compound	symmetry	system	method	remark	result
amorphous Si$_{3}$N$_{4}$ surface with 4.3 NH$_{2}$ nm⁻² and 4.3 NH nm⁻²	-	reaction [C4H11N]* + HfCl4 → [C4H11N]·HfCl4 at a full inhibitor layer of butylamine (bound by BuNH2 → C4H11N*; 1.7 per nm²), less one molecule per cell,, surface cell area 1.16 nm², p = 10 Pa	transition-state theory on optB88-vdW//r²SCAN+rVV10	not checked against measurements; its edge-sharing tetrahedra may be unusually reactive; one patch of a glass that a learned potential made; the reference layer relaxed to a lower form; the slab has a lower form; with estimated vibrations	log10 of the net rate per site in s⁻¹, ignoring competing reactions (150 °C) -19.7; log10 of the net rate per site in s⁻¹, ignoring competing reactions (250 °C) -11.9; log10 of the net rate per site in s⁻¹, ignoring competing reactions (350 °C) -6.7
Al1 N1	P6$_{3}$mc, hexagonal	aluminum recoil atom, wurtzite phase, PKA bonded to 4 N, 192 atoms, T = 0 K, launched ~3° off [11-20] and 33° off the vector to a bonded neighbor, aimed to miss the Al atom 3.1 Å ahead by 0.2 Å	r²SCAN molecular dynamics	-	greatest kinetic energy of any other atom (after a recoil of 11.9 eV) 2.8 eV; greatest kinetic energy of any other atom (after a recoil of 14.3 eV) 3.4 eV; greatest kinetic energy of any other atom (after a recoil of 17.2 eV) 4.0 eV; greatest kinetic energy of any other atom (after a recoil of 20.6 eV) 4.7 eV; greatest kinetic energy of any other atom (after a recoil of 24.8 eV) 5.6 eV; greatest kinetic energy of any other atom (after a recoil of 29.7 eV) 6.4 eV
Al3 Ru2	I4/mmm, tetragonal	Os$_{2}$Al$_{3}$-type phase, stretched in the [001] direction under uniaxial stress conditions	r²SCAN	-	transverse strain (perpendicular to the load and to [100], at 1% tensile strain) -0.3 %; transverse strain (perpendicular to the load and to [100], at 2.5% tensile strain) -0.6 %; transverse strain (perpendicular to the load and to [100], at 5% tensile strain) -1.2 %; transverse strain (perpendicular to the load and to [100], at 7.5% tensile strain) -1.8 %; transverse strain (perpendicular to the load and to [100], at 10% tensile strain) -2.3 %; transverse strain (perpendicular to the load and to [100], at 12.5% tensile strain) -2.8 %
initially bare Ni(100), after adsorbing 16.7 S per nm²	-	0.96 nm² cell	r²SCAN+rVV10	a rebuilt layer, which a real surface needn't reach; its electronic state is in doubt	mean Bader charge before the modification (lifted surface Ni bonded to 4 S of the added atoms) -0.01 e; mean Bader charge after the modification (lifted surface Ni bonded to 4 S of the added atoms) 0.46 e; mean length of the intact back bonds to Ni before the modification (lifted surface Ni bonded to 4 S of the added atoms) 2.450 Å; mean length of the intact back bonds to Ni after the modification (lifted surface Ni bonded to 4 S of the added atoms) 2.601 Å
Ru1 Si1	Pm-3m, cubic	-	PBEsol + non-self-consistent spin-orbit coupling on rescaled r²SCAN geometries	not checked against measurements	bulk ballistic conductance per area at 300 K (along [110]) 0.431 ×10¹⁵ S/m²
an isolated pair of neutral Lu and W atoms	-	lowest electronic state found, classical scattering by the repulsive part of the potential, W striking Lu at rest, by laboratory energy	scalar-relativistic r²SCAN	not checked against measurements	nuclear stopping cross section (at 205 eV) 510 eV Å²; nuclear stopping cross section (at 615 eV) 1040 eV Å²; nuclear stopping cross section (at 2051 eV) 2120 eV Å²; nuclear stopping cross section (at 6152 eV) 3810 eV Å²
gas-phase reaction ZrBr(OMe)3 → Zr(OMe)3 + Br	-	-	PBE0-D3(BJ)	-	Zr-Br distance to the leaving ligand in the reactant 2.550 Å; total Wiberg-Mayer bond order to the leaving ligand 0.86; relaxed force constant of the bond that breaks 166 N/m; Bader charge on the leaving ligand in the reactant -0.68 e; electronic dissociation energy to unrelaxed fragments 476 kJ/mol
rock-salt Ga$_{0.75}$Sc$_{0.25}$N doped with 4.17 at.% B (cation basis)	-	0 GPa, Ga$_{34}$Sc$_{12}$B$_{2}$N$_{48}$ quasirandom supercell, single configuration	r²SCAN+rVV10	the same calculation in HSE06 missed its lab check	calculated band gap (counting any defect levels) 2.17 eV
Sr–Ba pair (neutral atoms, isolated)	-	lowest-energy spin-unrestricted solution found	scalar-relativistic ωB97M-V	unlike r2SCAN's	net number of unpaired spins (0.6 Å apart) 2; net number of unpaired spins (0.7 Å apart) 0.00; net number of unpaired spins (1.3 Å apart) 4; net number of unpaired spins (1.4 Å apart) 2; net number of unpaired spins (1.5 Å apart) 2; net number of unpaired spins (1.6 Å apart) 2
amorphous GaZnO_x (Ga/Zn = 1/2)	-	Ga atom (neighbours O at 1.79, 1.82 and 1.86 Å; nearest metal Zn at 3.16 Å; 1.85 Å from the defect) with the most spin in its sphere at an O vacancy (charge +1; the missing O was bonded to 1 Ga and 2 Zn; nearest metals Ga at 1.9 Å, Zn at 2.2 Å, Zn at 2.3 Å, Zn at 3.3 Å and Zn at 3.4 Å)	LAK on r²SCAN geometries	not checked against measurements; a learned potential made the glass; the isotropic part lacks core polarization; this form is never the stable one in HSE06	isotropic ⁶⁹Ga hyperfine coupling 1403 MHz; principal ⁶⁹Ga hyperfine value (smallest in size) 1339 MHz; principal ⁶⁹Ga hyperfine value (middle in size) 1340 MHz; principal ⁶⁹Ga hyperfine value (largest in size) 1530 MHz
O vacancy in Mo(110)/a-Al$_{2}$O$_{3}$/Mo(110) with Δn_O = +6.2 nm⁻²	-	1.2 Å from the terminating plane of the electrode at interface 2, local bonding 1 Al + 3 Mo, density per area 8.9×10¹³ cm⁻²	PBEsol	one site in one model; only its sign was checked against measurements	shift of the electron barrier (positive if the effective work function rises) -0.05 eV
TiO$_{2}$ (bulk)	I41/amd	etch reaction TiO2(s) + 4 Hhfac(g) → Ti(hfac)4(g) + 2 H2O(g)	r²SCAN+rVV10	-	overall reaction energy per atom removed -0.04 eV
phosphosilicate glass (PSG) with P:Si = 1:8 (Si$_{32}$P$_{4}$O$_{74}$ model)	-	reaction Si-O + HBr → Si-Br + H-O of one molecule with one Si-O bond, one 1.61 Å bond taken as typical, in a 158° Si–O–Si linkage with 4 O on the attacked Si and 2 Si on the leaving-group O, once the product has formed	r²SCAN+rVV10	the glass is a bond-switching model	Bader charge of the attacked Si 3.14 e; Bader charge of the leaving O -1.47 e; Bader charge of the molecule's Br -0.67 e; Bader charge of the transferred H 0.66 e
wurtzite ZnO with Mg on 75% of the cation sites	-	stress-free, one quasi-random Mg36Zn12O48 cell, uniform polarization reversal through the layered hexagonal structure	r²SCAN+rVV10	not checked against measurements	energy of the reversed state relative to the start, with the dopants left in place -0.1 meV per formula unit
TiN(111) ending in a complete oxygen layer at the would-be nitrogen sites, with every third O atom bonded to H	-	pentakis(dimethylamido)tantalum adsorbed, 0.93 nm² of surface per supercell	transition-state theory on rev-vdW-DF2//r²SCAN+rVV10	not checked against measurements	Arrhenius activation energy of molecular desorption (250 °C) 0.83 eV; log10 of the rate constant of molecular desorption in s⁻¹ (150 °C) 9.2; log10 of the rate constant of molecular desorption in s⁻¹ (250 °C) 11.1; log10 of the rate constant of molecular desorption in s⁻¹ (350 °C) 12.4
gas-phase silylation Pt(MeCp)(CH3)3 + SiH2Cl2 → Pt(SiHCl2)(MeCp)(CH3)2 + CH4	-	-	ωB97X-D3(BJ)	-	transition-state entropy at 298 K and 1 bar (relative to the separated reactants, singlet path, step 2 of 2) -196.7 J/(mol K); zero-point contribution to the transition-state enthalpy (relative to the separated reactants, singlet path, step 2 of 2) 1.0 kJ/mol
CH3CH(CH3)O adsorbed on Al-terminated γ-TiAl(110)	-	-	rev-vdW-DF2	-	shortest bond from adsorbate O to surface Al 1.90 Å; C-C bond length within the adsorbate 1.52 Å; C-O bond length within the adsorbate 1.47 Å
CH$_{3}$C(C)CHC(C)CH$_{3}$* → CH$_{3}$C(C)CH* + CH$_{3}$CC* on CN-precovered Ru(0001) (2.0 CN/nm²)	-	slab area 1.02 × 10⁻¹⁴ cm² per cell	harmonic transition-state theory on r²SCAN+rVV10//rev-vdW-DF2	the same calculation in rev-vdW-DF2 missed its lab check on clean surfaces' barriers	log10 of the forward rate constant in s⁻¹ (200 °C) -2.1; log10 of the forward rate constant in s⁻¹ (300 °C) 0.7; log10 of the forward rate constant in s⁻¹ (400 °C) 2.6; log10 of the backward rate constant in s⁻¹ (300 °C, per site at unit coverages) 3.1
polar Pca2₁ phase of Hf$_{0.5}$Zr$_{0.5}$O$_{2}$ with 6.25 cat.% Ce	-	(111) film, -3% epitaxial strain, one Hf$_{15}$Zr$_{15}$Ce$_{2}$O$_{64}$ SQS supercell	r²SCAN	not checked against measurements	calculated band gap (counting any defect levels) 2.46 eV
Fe–Ga pair (neutral atoms, isolated)	-	lowest state found, E(AB) − E(A) − E(B)	scalar-relativistic PBE0	not checked against measurements	interaction energy (1.2 Å apart) 37.26 eV; interaction energy (1.3 Å apart) 23.31 eV; interaction energy (1.4 Å apart) 14.60 eV; interaction energy (1.5 Å apart) 9.051 eV; interaction energy (1.6 Å apart) 5.413 eV; interaction energy (1.8 Å apart) 1.457 eV
aqueous cleavage of the Sn-O bond of Sn(OH)3-OGa(OH)2(H2O) (a cluster model of an oxide of In, Ga, Zn or Sn, such as IGZO or ITO) by HCl	-	via initial addition of the incoming ligand to the metal, 1 M etchant as a preformed complex, 3 added explicit waters	r²SCAN-D4/SMD//B3LYP-D4	this method missed its lab check; includes the metal's uptake of water; the metal may hold too few waters; forms with a further bridge, which can be much lower, were left out	Gibbs energy of the reactant complex relative to the separated reactants (25 °C) -90.3 kJ/mol; Gibbs energy of the first transition state relative to the separated reactants (Sn-Cl forms, 25 °C) -49.7 kJ/mol; Gibbs energy of the first intermediate relative to the separated reactants (with the bond whole and a new group other than water on the metal, 25 °C) -82.8 kJ/mol; Gibbs energy of the second transition state relative to the separated reactants (2 H transfers, 25 °C) -81.8 kJ/mol; Gibbs energy of the second intermediate relative to the separated reactants (with the bond whole and a new group other than water on the metal, 25 °C) -109.3 kJ/mol; Gibbs energy of the third transition state relative to the separated reactants (Sn-O breaks, 25 °C) -62.0 kJ/mol
copper cluster (3 atoms) on SiO$_{2}$ (α-cristobalite, (101) surface, 4.9 Si-CH$_{3}$ per nm²)	-	adsorbed without reacting with the surface	PBEsol	the same calculation in r2SCAN+rVV10 missed its lab check; the flat form isn't level	energy of the heaped or upright form less the flat-lying form -0.20 eV
polar o-ZrO$_{2}$ with 3.12% of the cations replaced by Ba and 1.56% of the O sites left vacant as compensation	-	+2% biaxial strain relative to the polar phase's (001) plane, lowest-energy orientation for this phase, one Zr$_{31}$BaO$_{63}$ SQS cell	LDA	not checked against measurements	shortest edge of the pseudocubic cell 4.954 Å; middle edge of the pseudocubic cell 5.117 Å; longest edge of the pseudocubic cell 5.337 Å
one Y adatom on free-standing monolayer 1H-MoS$_{2}$ with a 21.8° pentagon-heptagon tilt boundary containing S-S bonds	-	-	HSE06+rVV10 on r²SCAN+rVV10 geometries	not checked against measurements; assumes that the spin changes freely; leaving the opening costs more	barrier to pass through the sheet from where it lands 1.11 eV
amorphous In$_{2}$O$_{3}$	-	In atom (bonded to 6 O; 3.65 Å from the defect) at an O vacancy holding two H (charge 0; as two H on metals; the missing O was bonded to 4 In; nearest metals In at 1.8 Å, In at 2.4 Å, In at 2.5 Å, In at 3.1 Å and In at 3.7 Å)	HSE06 on r²SCAN geometries	such values missed their lab check, which had only other elements; a learned potential made the glass	quadrupole coupling C_Q of ¹¹⁵In 283 MHz
4H-SiC	P63mc	Pd on Si's site, 4H polytype, hexagonal (h) Si site, charge -1, 3 unpaired electrons, no free-carrier scattering, averaged over directions	PBEsol (partly with r²SCAN force constants) + T-matrix and Boltzmann transport	the same calculation in r2SCAN missed its lab check on dopants that give free carriers; the defect's scattering is probably a little low; leaves out scattering by the defect's spin or reorientation; rough, as it's largely extrapolated to long waves; from a small supercell, whose images affect the defect strongly	lattice thermal conductivity at 300 K (1e21 defects/cm³) 52.2 W/(m K)
Al2 Cu1	I4/mcm, tetragonal	interstitial argon diffusion	PBEsol on rescaled r²SCAN geometries	not checked against measurements; the small cell strains the interstitial, raising its energy; the small cell strains the saddle, raising its energy	migration barrier for diffusion along [001] (without zero-point energy) 0.08 eV; migration barrier for diffusion along [001] (with zero-point energy from r2SCAN) 0.07 eV
gas-phase dissociative ionization e⁻ + Hguan → guan + H⁺ + 2 e⁻	-	parent molecule: N,N'-diisopropyl-N'',N''-dimethylguanidine, guan: the neutral radical of the N,N'-diisopropyl-2-dimethylamidoguanidinato ligand	PBE0-D3(BJ)//ωB97X-D3(BJ)	-	thermochemical threshold energy at 0 K 17.62 eV
additional lithium atom in the amorphous Si$_{4}$O$_{5}$N$_{2}$ matrix	-	ground-state site in each structural model, averaged over models	HSE06 on r²SCAN geometries	not checked against measurements; a learned potential made the glass; charge or spin leaves the guest in some cells	transition level above valence band (+1/0) 3.44 eV
silicon (100)-(2×1) surface with one OH group and one hydrogen atom per dimer and the groups lined up on one side of the row	-	band of the symmetric Mo-O stretch of O bonded to Mo (one mode per cell) at the reacting site after the step O-H* + MoO2Cl2 → O-MoO2Cl* + HCl, computational cell 1.2 nm² in area	r²SCAN+rVV10	not checked against measurements; this method's intensities are noisy on Si and Ge, and weak ones by twofold or more; the product may have lower forms	infrared intensity (per cell, field normal to the surface) 3.6 km/mol
Rh(CH$_{2}$CHCH$_{2}$)(CO)$_{2}$* dissociation to Rh(CH$_{2}$CHCH)(CO)$_{2}$* + H* on the RhAl(110) surface exposing both Al and Rh	-	-	optB88-vdW//rev-vdW-DF2	this method puts whole depositions too far uphill	reaction energy (each species adsorbed separately) 0.15 eV
[RuO(NH$_{3}$)(H$_{2}$O)$_{4}$]²⁺(aq)	-	spin-1 octahedral complex	ωB97M-V/SMD//B3LYP-D4 with no outer waters	-	intrinsic atomic orbital charge on Ru 1.42 e; intrinsic atomic orbital charge on the ammonia ligand 0.35 e; intrinsic atomic orbital charge on the oxo ligand -0.56 e; mean intrinsic atomic orbital charge per water ligand 0.20 e; intrinsic atomic orbital charge on the most positive H 0.451 e; spin population on Ru 1.14